According to GGA-PBE, hexagonal CuNa2SbO4 (#187) has a V/N of 14.3 Å³/atom.